{"compound": "lanthanum yttrium oxide", "space_group": "P21/m, no. 11", "system": "(010) surface plane, 3.7 Å slab", "method": "vdW-DF-C09", "electron affinity χ [eV]": 0.98}
{"compound": "HfSnO4", "system": "film with its surfaces parallel to the (010) planes, ~7 Å thick ({100} of the parent tetragonal lattice)", "method": "optB88-vdW", "electron affinity χ [eV]": 5.85}
{"compound": "ordered Hf0.5Ti0.5O2", "space_group": "P21, no. 4", "system": "(100) surface plane, 14.6 Å slab", "method": "AM05", "electron affinity χ [eV]": 4.84}
{"compound": "WMoS2Se2", "space_group": "Pm, no. 6", "system": "2D sheet, layer number N = 1", "method": "DFT (r2SCAN)", "remark": "doubtful", "electron affinity χ [eV]": 4.28}
{"compound": "1T-HfSe2", "space_group": "P-3m1", "system": "sheet, 1 layer", "method": "DFT (LDA)", "electron affinity χ [eV]": 5.27}
{"compound": "ordered GaSe0.75S0.25", "system": "Cd dopant on a Ga site (Cd_Ga) (site 4 of 4) in a sheet, 1-in-16 replacement", "method": "DFT (PBEsol)", "remark": "doubtful", "electron affinity χ [eV]": 5.53}
{"compound": "Bi4Sb4Se7STe4", "system": "2D sheet", "method": "DFT (PBEsol)", "remark": "doubtful", "electron affinity χ [eV]": 4.73}
{"compound": "PbSnS2", "space_group": "R-3m, no. 166", "system": "(11-20) surface plane, 4.2 Å slab", "method": "DFT (LDA)", "electron affinity χ [eV]": 3.46}
{"compound": "KMgSb", "space_group": "P63mc, no. 186", "system": "(10-10) surface plane, 4.2 Å slab", "method": "PBE+D3(BJ)", "electron affinity χ [eV]": 2.59}
{"compound": "SnC", "space_group": "P3m1", "system": "(11-20) surface, 3.6 Å film", "method": "DFT (LDA)", "electron affinity χ [eV]": 4.09}
{"compound": "calcium acetylide-II", "system": "(010) surface plane, 8.2 Å slab", "method": "DFT (LDA)", "electron affinity χ [eV]": 3.37}
{"compound": "Ga3PAs2", "space_group": "Imm2, no. 44", "system": "(010) surface plane, 6.0 Å slab", "method": "HSE06@PBE", "electron affinity χ [eV]": 4.53}